DFT results

Sc4Sb3Te (space group Cmmm), neutral boron in an interstitial position (B_i), 32-atom simulation cell by r²SCAN+SOC → density of electronic states g(E) within roughly 0.4 eV on either side of the Fermi level 0.379 states/eV per atom
ordered MnAlSi0.75Ge0.25 (space group I4mm) by DFT-PBEsol → density of electronic states g(E) within roughly 0.4 eV on either side of the Fermi level 0.541 states/eV per atom, spin polarization near E_F -43.50 %, highest spin moment of any atom 1.606 μ_B, ΔE_mix vs. P4/nmm MnAlGe and P4/nmm MnAlSi 1.142 meV atom⁻¹
Mg4Ag4Zn7Ga (space group C2), far configuration by DFT-HSE06 → density of electronic states g(E) within roughly 0.4 eV on either side of the Fermi level 0.251 states/eV per atom
Mg2IrAl3 (space group P63/mmc) by DFT-r2SCAN → density of electronic states g(E) within roughly 0.4 eV on either side of the Fermi level 0.371 states/eV per atom
Pt2PdSi4 (space group R-3m), silver at the platinum position (Ag_Pt), 1 in every 8 substituted by DFT-PBEsol → density of electronic states g(E) within roughly 0.4 eV on either side of the Fermi level 0.323 states/eV per atom
ordered In0.25Al0.75BAs2 (space group Cm), sulfur at the arsenic position (S_As) (site 6 of 8), 1 in every 24 substituted by HISS → density of electronic states g(E) within roughly 0.4 eV on either side of the Fermi level 0.070 states/eV per atom
ZrInSn (space group Cmcm), neutral zirconium-site vacancy (V_Zr), 36-atom simulation cell by r²SCAN+SOC → density of electronic states g(E) within roughly 0.4 eV on either side of the Fermi level 0.446 states/eV per atom
Hf3Te2 (space group I4/mmm), tin at the hafnium position (Sn_Hf) (10-fold site), 1 in every 15 substituted by optB86b-vdW → density of electronic states g(E) within roughly 0.4 eV on either side of the Fermi level 0.534 states/eV per atom
ordered Ga0.7Al0.3 (space group P-1), neutral gallium-site vacancy (V_Ga) (site 1 of 4), 30-atom simulation cell by DFT-HSE06 → density of electronic states g(E) within roughly 0.4 eV on either side of the Fermi level 0.352 states/eV per atom
LaTi3O7 (space group P21/m) by DFT-PBEsol (remark: doubtful: the average over energy may be far from the value at the Fermi level itself, and can even change the other way) → density of electronic states g(E) within roughly 0.4 eV on either side of the Fermi level 0.281 states/eV per atom
Mg3Y3AgZn2 (space group P31m), neutral yttrium-site vacancy (V_Y), 27-atom simulation cell by DFT-HSE06 → density of electronic states g(E) within roughly 0.4 eV on either side of the Fermi level 0.623 states/eV per atom
In4HgSeTe2 (space group P2/m), neutral selenium-site vacancy (V_Se), 32-atom simulation cell by DFT-HSE06 → density of electronic states g(E) within roughly 0.4 eV on either side of the Fermi level 0.304 states/eV per atom
LaYRu2Zn (space group Imm2) by HISS → density of electronic states g(E) within roughly 0.4 eV on either side of the Fermi level 0.413 states/eV per atom
RhSi2 (space group Cmce), neutral rhodium-site vacancy (V_Rh), 48-atom simulation cell by DFT-HSE06 → density of electronic states g(E) within roughly 0.4 eV on either side of the Fermi level 0.247 states/eV per atom
Mg3Sc9O2 (space group P-3m1), cadmium at the magnesium position (Cd_Mg) (site 2 of 2), 1 in every 6 substituted by DFT (LDA) → density of electronic states g(E) within roughly 0.4 eV on either side of the Fermi level 0.973 states/eV per atom
NbIr2Rh (space group P4/mmm), tantalum at the niobium position (Ta_Nb), with 25% tantalum by DFT-HSE06 (remark: doubtful: the k-mesh, or the interpolation on it, may be too coarse) → density of electronic states g(E) within roughly 0.4 eV on either side of the Fermi level 0.269 states/eV per atom
RhCr3S6 (space group R-3), zinc at the chromium position (Zn_Cr) (site 2 of 2), 1 in every 9 substituted by DFT-PBEsol → density of electronic states g(E) within roughly 0.4 eV on either side of the Fermi level 0.470 states/eV per atom, spin polarization near E_F 20.77 %, total spin magnetic moment of the cell 5.89 μ_B, highest spin moment of any atom 2.423 μ_B
tetragonal YC2 (space group I4/mmm), Se substituting for C, 1 in 16 by DFT-r2SCAN → density of electronic states g(E) within roughly 0.4 eV on either side of the Fermi level 0.235 states/eV per atom
NbWS3Se (space group Pm), neutral W vacancy, 36-atom cell by TASK → density of electronic states g(E) within roughly 0.4 eV on either side of the Fermi level 0.443 states/eV per atom
Ti6N (space group P-31m) by BEEF-vdW → density of electronic states g(E) within roughly 0.4 eV on either side of the Fermi level 0.992 states/eV per atom
La2CuAl6Si4 (space group R-3m) by r²SCAN+SOC → density of electronic states g(E) within roughly 0.4 eV on either side of the Fermi level 0.272 states/eV per atom
BaAg2Zn2 (space group I4/mmm) by DFT-HSE06 → density of electronic states g(E) within roughly 0.4 eV on either side of the Fermi level 0.417 states/eV per atom
NiZnAs (space group F-43m) by DFT-HSE06 → density of electronic states g(E) within roughly 0.4 eV on either side of the Fermi level 0.337 states/eV per atom
alpha-Sn by r²SCAN-L → density of electronic states g(E) within roughly 0.4 eV on either side of the Fermi level 0.066 states/eV per atom
Ni6AuIn4Bi (space group P-6m2), Sn substituting for In (site 2 of 3), 1 in 12 by DFT-r2SCAN → density of electronic states g(E) within roughly 0.4 eV on either side of the Fermi level 0.519 states/eV per atom
Sc4Ag2ZnAl (space group R-3m), neutral Ag vacancy, 32-atom cell by optPBE-vdW → density of electronic states g(E) within roughly 0.4 eV on either side of the Fermi level 0.989 states/eV per atom
ordered Ta0.5Nb0.5MoC2 (space group Cm) by DFT-r2SCAN → density of electronic states g(E) within roughly 0.4 eV on either side of the Fermi level 0.514 states/eV per atom, ΔE_mix vs. Fmm2 Ta3NbC4 and Fmm2 NbMo3C4 -1.549 meV atom⁻¹
MgScS2 (space group R-3m), neutral Mg vacancy, 28-atom cell by DFT-PBEsol → density of electronic states g(E) within roughly 0.4 eV on either side of the Fermi level 0.370 states/eV per atom
L12 TaCo3 (space group Pm-3m), As substituting for Co, 1 in 24 by BLYP → density of electronic states g(E) within roughly 0.4 eV on either side of the Fermi level 0.864 states/eV per atom
LaB2C (space group R-3m), scandium at the lanthanum position (Sc_La) (3-fold site), 1 in every 6 substituted by r²SCAN+D3(BJ)-ATM+SOC → density of electronic states g(E) within roughly 0.4 eV on either side of the Fermi level 0.259 states/eV per atom
VTaC2 (space group P3), niobium at the tantalum position (Nb_Ta) (site 3 of 3), 1 in every 9 substituted by TM → density of electronic states g(E) within roughly 0.4 eV on either side of the Fermi level 0.477 states/eV per atom
MgTaIr2 (space group P4/mmm), neutral iridium-site vacancy (V_Ir), 32-atom simulation cell by DFT-r2SCAN → density of electronic states g(E) within roughly 0.4 eV on either side of the Fermi level 0.527 states/eV per atom